Computed values

formula & space group & system & theory & result \\
\hline
TiMoCN & P3m1 & -0.5% uniaxial strain along [0001] & PBE & mean strain normal to the load axis 0.192 % \\
CoMnVTi & #99 & - & PBEsol & volume 12.0 Å³ per atom \\